Simulation summary

1. monoclinic Sn$_4$Co$_2$Pd in C2/m, +0.8% equibiaxial strain in (100): r2SCAN volume 18.7 Å³/atom
2. monoclinic BeCd$_3$S$_2$Te$_2$ in Pm, -0.75% equibiaxial strain in (001): r2SCAN volume 26.7 Å³/atom
3. orthorhombic Mn$_4$V$_3$Ti in Pmmm: PBEsol volume 11.7 Å³/atom
4. monoclinic PtTeSe$_4$ in C2/m: r²SCAN+rVV10 volume 24.7 Å³/atom
5. tetragonal Ga$_2$MgTe$_4$ in I422, at 2 GPa: r2SCAN volume 28.4 Å³/atom
6. Pd6AuCu in P4/mmm: MACE-MPA-0 (machine-learned potential) volume 15.4 Å³/atom
7. monoclinic ordered SrMg$_{0.5}$Cd$_{1.5}$ in Cm: PET-OMat-S (machine-learned potential) volume 30.4 Å³/atom
8. tetragonal MoNb$_4$Hf$_4$ in I4/mmm, -1.2% axial strain in the [100] direction: PET-OMAD-S (machine-learned potential) volume 18.8 Å³/atom
9. SbSe2 in C2/m: rev-vdW-DF2 volume 28.4 Å³/atom
10. cubic zinc peroxide (ZnO$_2$) in Pa-3: HSE06 volume 9.8 Å³/atom
11. tetragonal BiSnInMg in P4mm: r2SCAN volume 27.1 Å³/atom
12. orthorhombic ruthenium(III) oxide (Ru$_2$O$_3$) in Cmcm: PBEsol volume 10.3 Å³/atom
13. tetragonal InCs$_2$Cl$_5$ in P4/mmm, -1% axial strain in the [100] direction: PBEsol volume 34.5 Å³/atom
14. triclinic NiCo$_3$Ti$_2$SiGe$_3$ in P1: MACE-MPA-0 (machine-learned potential) volume 13.8 Å³/atom
15. tetragonal TaBa$_2$O$_4$ in I4/mmm, -1.6% axial strain in the [001] direction: r²SCAN+rVV10 volume 15.7 Å³/atom
16. triclinic ScInLi$_2$SSe$_3$ in P1: PET-OMat-S (machine-learned potential) volume 26.0 Å³/atom
17. monoclinic AgYTeSe in P2/m: PBEsol volume 25.4 Å³/atom
18. ZnLiAg8La10 in I4/mmm, tetragonal: PBEsol volume 26.4 Å³/atom
19. monoclinic LiYBaSe$_3$ in P2$_1$/m: r2SCAN volume 27.9 Å³/atom
20. tetragonal RuCs$_2$Cl$_2$Br$_4$ in I4/mmm: SevenNet-0 (machine-learned potential) (remark: doubtful: it relaxed to a cell whose proportions differ from the given one's by over 8%) volume 35.8 Å³/atom
21. monoclinic Al$_5$InP$_5$Sb in Cm: GFN1-xTB (tight binding) volume 22.6 Å³/atom
22. tetragonal Ni$_2$Ag$_7$ in I4/mmm, starting from the I4/mmm structure: SOGGA11 volume 16.8 Å³/atom
23. tetragonal AlPt$_6$Zr in P4/mmm: MACE-MPA-0 (machine-learned potential) volume 15.8 Å³/atom
24. tetragonal Mo$_4$Ti$_3$ in I4/mmm, at 10 GPa: PBEsol volume 14.8 Å³/atom
25. Sn2Pt3S5Se5 in P3m1, at 8 GPa: rev-vdW-DF2 volume 18.7 Å³/atom
26. rhombohedral Al$_4$Ni$_2$PtNb in R3m: SevenNet-0 (machine-learned potential) volume 13.9 Å³/atom
27. WTa2Al8 in C2/m, -2% uniaxial strain along [001]: r2SCAN volume 15.4 Å³/atom
28. monoclinic SnAu$_2$SbBi$_2$ in Cm, at 3 GPa: PET-OMAD-S (machine-learned potential) (remark: doubtful) volume 25.8 Å³/atom
29. HfNb2MoC4 in C2/m: PBEsol volume 11.0 Å³/atom
30. rhombohedral ordered Ga$_{0.25}$Al$_{0.75}$As in R3m, -1% equibiaxial strain in (0001): CHGNet 0.3.0 (machine-learned potential) volume 23.5 Å³/atom
31. orthorhombic ZnCd$_2$Mg$_2$Se$_5$ in Imm2: r²SCAN-L volume 26.6 Å³/atom
32. tetragonal AgCaTe$_2$ in P4/mmm: MACE-MPA-0 (machine-learned potential) volume 29.6 Å³/atom